Calculated properties

Within r²SCAN, YZn6Ga6 (Immm) is found to have a Ga 4p orbital occupancy per atom of 2.6 and an occupied Ga 4p band centre relative to EF of -4.09 eV.
orthorhombic V5MoCr6 (Cmmm, #65) was studied in r²SCAN, where its average V Bader charge equals 0.50 e, its average Mo Bader charge equals -0.56 e and its average Cr Bader charge equals -0.32 e.
orthorhombic Li4Lu2O5 (Cmmm, #65) was studied in r²SCAN, where its electronic band gap at the r2SCAN level without SOC equals 3.07 eV.
Within r²SCAN, orthorhombic CrFe2B4 (Immm, #71) is found to have a log-log slope of magnetic moment versus volume of 2.10 and a B of 242 GPa.